{"formula": "VNiP", "sg": "P-62m", "xc": "rev-vdW-DF2", "remark": "doubtful: the average over energy may be far from the value at the Fermi level itself, and can even change the other way", "density of states within about 0.4 eV of the Fermi level [states/eV per atom]": 0.933}
{"formula": "Mn4Co3Ni", "sg": "P4/mmm", "case": "neutral Ni-on-Mn antisite (next to 4 Co and 4 Ni), 32-atom cell, from the pure elements", "xc": "DFT (r2SCAN)", "defect formation energy [eV]": 0.73}